Computed values

Task: estimate the PBE result for ScIn2GaO6 (#146) (ε_biax = -2.4% in the (0001) plane).
Answer: mean atomic volume 11.8 Å3/atom